Calculated properties

1. ordered MoSe0.25S1.75 in Cm, (001) plane strained biaxially by +2.25%: PBE+D3(BJ) mean atomic volume 18.2 Å^3/atom